Simulation summary

GaN(10-10) whose top Ga and N atoms carry one OH and one H respectively, after adsorbing 6.1 HF per nm², 0.99 nm² slab cell by r²SCAN+rVV10 (remark: a rebuilt layer, which a real surface needn't reach) => Bader charge state (average net charge) of newly added F attached to 1 Ga -0.78 e, d(F-Ga), mean for added F bonded to 1 Ga 1.835 Å
originally bare ZrN(100) in which 1.2 N per nm² were replaced by 3 Cl apiece, 0.84 nm² slab cell by r²SCAN+rVV10 => Bader charge state (average net charge) of newly added Cl attached to 1 Zr -0.71 e, d(Cl-Zr), mean for added Cl bonded to 1 Zr 2.437 Å
initially bare α-Al2O3(1-102), after adsorbing 8.2 HBr per nm², 1.22 nm² cell by r²SCAN+rVV10 (remark: a rebuilt layer, which a real surface needn't reach) => Bader charge state (average net charge) of newly added Br attached to 1 Al -0.77 e, d(Br-Al), mean for added Br bonded to 1 Al 2.352 Å
H-covered Nb(110) at a coverage of 19.6 H atoms/nm², starting from the clean surface, 0.92 nm² slab cell by r²SCAN+rVV10 => Bader charge state (average net charge) of newly added H attached to 3 Nb -0.58 e, d(H-Nb), mean for added H bonded to 3 Nb 2.025 Å
clean hexagonal La₂O₃(0001) after uptake of 5.8 HF/nm², 1.20 nm² slab cell by r²SCAN+rVV10 (remark: a rebuilt layer, which a real surface needn't reach) => ⟨Q_Bader⟩ for added F bound to 4 La, the highest of which is more than 0.6 Å above it -0.83 e, average d(F–La) (added F bound to 4 La, one or more of which sit over 0.6 Å above it) 2.491 Å
initially bare Rh(100), after adsorbing 7.0 Br per nm², 1.15 nm² cell by r²SCAN+rVV10 (remark: its electronic state is in doubt; r2SCAN+rVV10's magnetism here may be an artefact) => Bader charge state (average net charge) of newly added Br attached to 4 Rh -0.31 e, d(Br-Rh), mean for added Br bonded to 4 Rh 2.620 Å
HCl-covered tetragonal SrTiO₃(001), SrO-terminated, at 7.4 HCl per nm², starting from the bare surface, 1.21 nm² slab cell by r²SCAN+rVV10 (remark: a rebuilt layer, which a real surface needn't reach) => Bader charge state (average net charge) of newly added H attached to 1 O 0.59 e, d(H-O), mean for added H bonded to 1 O 0.971 Å
OH-terminated Si(111) (one OH per top Si) with 7.8 OH per nm² replaced by F, 1.15 nm² slab cell by r²SCAN+rVV10 => Bader charge state (average net charge) of newly added F attached to 1 Si -0.86 e, d(F-Si), mean for added F bonded to 1 Si 1.602 Å